Simulation summary

Within r2SCAN+rVV10 with HSE06 band edges, the Nb2CS2–1L-MoSi2N4 interface (remark: this method failed a lab check: a barrier's change between two contacts, against spectra) is found to have a Schottky barrier height for electrons of 1.92 eV and a Schottky barrier height for holes of 0.461 eV.

BaGeF6(11-20) [R-3m] covered by SrSn2As2(0001) [R-3m] was studied in r2SCAN+rVV10 with HSE06 band edges (remark: this method failed a lab check: a barrier's change between two metals on one substrate), where its Schottky barrier height for electrons equals 1.55 eV and its Schottky barrier height for holes equals 7.01 eV.

GeO2(110) [P4_2/mnm] covered by V3B2(100) [P4/mbm] was studied in r2SCAN+rVV10 with HSE06 band edges (remark: this method failed a lab check: a barrier's change between two metals on one substrate), where its Schottky barrier height for electrons equals 0.247 eV and its Schottky barrier height for holes equals 3.50 eV.

HfO2(010) [Pbca] covered by Gd2BiO2(101) [I4/mmm] was studied in r2SCAN+rVV10 with HSE06 band edges (remark: this method failed a lab check: a barrier's change between two metals on one substrate; 4f levels left out), where its Schottky barrier height for electrons equals 0.849 eV and its Schottky barrier height for holes equals 5.16 eV.